Task: estimate the HISS result for Ni_B in boron nitride (F-43m, No. 216) (spin-polarized, total moment 2 μB at charge state +1 and 3 μB at charge state 0).
Answer: mass-weighted displacement ΔQ between the charge states (+1/0) 0.54 amu^½ Å and largest displacement of an atom between the charge states (+1/0) 0.05 Å

Q: What does r2SCAN+rVV10 give for a surface Ir atom (bonded to 9 Ir, and to Hf of the adsorbate; 0.1 Å above the adsorbate-free surface's top heavy atom; one of 2 alike) beside intact adsorbed HfCp(NMe2)3 on bare Ir(111) (coverage 0.98 per nm²) (remark: partly dissociated, with a bond stretched by over 18%)?
A: The shortest bond length Ir-Ir is 2.63 Å, the longest bond length Ir-Ir is 2.83 Å and the bond length Ir-Hf (to the adsorbate) is 2.76 Å.

Task: estimate the RPBE on rescaled r2SCAN geometries result for interstitial B in NbAl3 (I4/mmm) (most stable site, B next to 4 Al and 2 Nb, B taken from α-rhombohedral B) (remark: not checked against measurements).
Answer: solution energy (without zero-point energy) 1.50 eV

Q: What does r2SCAN meta-GGA give for an O_3≡Si• dangling-bond centre near the interface of nitrided SiO2 on Si0.75Ge0.25(110) strained to Si (6.1 Å into the amorphous SiO2 from interface 1, total charge 0, reaction: Si• + H2O → Si-OH + H) (remark: one path at one site in one model; the bonds that change differ from those named; only one step of a longer route, starting from an intermediate; the products have a lower arrangement; only H's modes are counted; not checked against measurements)?
A: The zero-point correction to the forward barrier (with hydrogen) is -0.257 eV, the zero-point correction to the forward barrier (with deuterium) is -0.182 eV, the zero-point correction to the reverse barrier (with hydrogen) is 0.020 eV, the zero-point correction to the reverse barrier (with deuterium) is 0.014 eV, the zero-point correction to the reaction energy (with hydrogen) is -0.277 eV and the zero-point correction to the reaction energy (with deuterium) is -0.196 eV.

Task: estimate the RPBE at r2SCAN's lattice result for the Be_B–H_i center in cubic boron monoarsenide (F-43m, No. 216) (charge 0, Cs symmetry, local vibrational mode: the 3rd highest of 5) (remark: may lie within the host's longitudinal optical band).
Answer: harmonic wavenumber (64-site cell, one k-point) 748 cm-1

Task: estimate the r2SCAN on HSE06 geometries result for the C_Si–Zr_Si center in α-quartz silicon(IV) oxide (P3_221, No. 154) (charge -1, spin 1/2, about C1 symmetry, nucleus: Zr with 5 O at 1.94 to 2.13 Å, part of the defect, 3.04 Å from the atom with the most spin) (remark: a lower, rearranged state exists; the isotropic part is numerically unsure by about 3 MHz; the isotropic part lacks core polarization; in a test radical the isotropic part was over 25% off the all-electron value).
Answer: isotropic ⁹¹Zr hyperfine coupling a -26.1 MHz

Task: estimate the DD-PBE0 result for the H2O/2OH defect from one additional water molecule in amorphous In-Ga-Zn-O (cation composition 1:1:4) (average over sites bordering voids, Fermi level at the conduction band minimum, vs water vapour) (remark: a learned potential made the glass; not checked against measurements, and a related check on crystals missed; without dispersion).
Answer: formation energy (charge 0, as a whole molecule) -0.48 eV

Task: estimate the result of a mean-field microkinetic model on RPBE//rev-vdW-DF2 (worse than guessing on published processes) for thermal ALD of Ni2Al3 on Al-terminated Ni2Al3(10-11) from Ni(dmap)2, then Al(N(CH3)2)3, then H2 (doses: 10 Pa for 2 s then 100 Pa for 10 s then 100 Pa for 10 s, with 5 s purges, dmap: 1-dimethylamino-2-propoxide) (remark: this model missed its lab check; growth from the precursor alone may be false; the precursor already loosens a ligand as it lands; the model has no sink for the precursor's carbon, so any that stays limits growth; saturation is unsure, as dense layers rebuild the surface; unlimited, CVD-like growth from an endless supply of gas, with solid C favoured).
Answer: net Al growth per cycle (400 °C) 12 atoms/nm² and net Ni growth per cycle (400 °C) 9.4 atoms/nm²

Q: What does RPBE//rev-vdW-DF2 give for adsorbed CO on the Si-terminated (111) surface of NiSi2 at a preadsorbed Si coverage of 15.6 atoms nm⁻² (periodic surface cell of 1.15 square nanometres) (remark: the same calculation in rev-vdW-DF2 missed its lab check on clean surfaces; it binds differently on the clean surface)?
A: The change in adsorption energy from the clean surface (positive if weaker) is 0.06 eV.

Q: What does RPBE give for copper volume diffusion in crystalline fcc gold (remark: the same calculation in r2SCAN missed its lab check)?
A: The energy of the substitutional Cu above the most stable state of Cu there is 0.00 eV and the energy of the pair of substitutional Cu and a vacancy on Au sites above the most stable state of Cu there is 0.30 eV.

Task: estimate the HSE06 hybrid DFT result for interstitial O near the interface of amorphous HfO2 on amorphous InGaZnO4 (3.2 Å into the amorphous HfO2 from interface 2, bonded to 1 Hf + 1 O at charge +2, bonded to 1 Ga + 2 In + 1 Zn at charge -2) (remark: one site in one model; one charge is only metastable; the defect moves or rebonds away from this site; its depth differs with its charge; this method missed its lab check; includes rebonding).
Answer: vertical level above valence band of amorphous InGaZnO4 (charge -1 to 0) 0.44 eV, relaxation energy after the vertical transition (charge -1 to 0) 2.33 eV and mass-weighted displacement ΔQ between the charge states (0/-1) 7.2 amu^½ Å

Q: What does LAK ΔSCF on r2SCAN geometries give for an O atom (neighbours Ga at 1.87 Å (which has 5 O), Ga at 1.89 Å (5 O), In at 2.14 Å (6 O); 2.59 Å from the defect) at an O vacancy holding one H (charge -1; as H on metal; the missing O was bonded to 2 Ga; nearest metals Ga at 1.9 Å, Ga at 2.3 Å, Zn at 2.6 Å, Ga at 2.9 Å and Zn at 3.0 Å) in amorphous In-Ga-Zn oxide (In:Ga:Zn = 1:4:1) (remark: not checked against measurements; a learned potential made the glass; metals trap two of the electrons, and in HSE06 such forms are almost never as stable as charge +1; without the cell's charged background, about 0.2 eV higher per unit of positive charge)?
A: The core-level O 1s binding-energy shift (relative to its element's mean in the defect-free film) is -0.56 eV.

Task: estimate the rev-vdW-DF2 result for the band of the scissor of AsH2 bonded to Si (one mode per cell) at the reacting site after the step AsH3(g) → AsH2* + H* (at the two atoms of one dimer (bare Si and bare Sn)) on clean Si(001)-(2×1) surface (slab model with a cell area of 2.4 nm²) (remark: the product may have lower forms).
Answer: harmonic wavenumber 936 cm-1

Task: estimate the r2SCAN meta-GGA result for Ga_i in amorphous TiN (initially placed in the largest voids and relaxed, averaged over sites) (remark: a learned potential made the glass).
Answer: Bader charge of Ga (at rest) -0.06 e, Bader volume of Ga (at rest) 16.1 Å³, magnetic moment of Ga (at rest) 0 μB and distance from Ga to its nearest atom (at rest) 1.99 Å

Task: estimate the TASK on r2SCAN+rVV10 geometries result for a short-circuited Ru(0001)/wurtzite Al0.67Sc0.33N(0001)/Ru(0001) capacitor (ordered-alloy slab of 10 cation planes, minority cations forming zigzag chains, hcp Ru strained to be commensurate with the slab, abrupt single-domain approximation) (remark: the same calculation in r2SCAN+rVV10 missed its lab check; includes any change in the interface's bonding).
Answer: change in the electron barrier on polarization switching (pointing away from the electrode minus toward it) -0.33 eV

Q: What does r2SCAN meta-GGA give for a N3≡Ga• dangling bond near the SiO2/Al0.25Ga0.75N polar-face interfaces (0.6 Å into the Al0.25Ga0.75N from interface 1, the metal face, (0001), of Al0.25Ga0.75N against SiO2, total charge 0, reaction: among the atoms of Ga-Cl + H2O, a step that breaks Al-Cl and forms Al-O) (remark: one path at one site in one model; a more direct path may be much lower; may include a change elsewhere in the stack; not checked against measurements)?
A: The energy of the transition state relative to the neutral passivated site alone and H2O in the gas is 0.32 eV.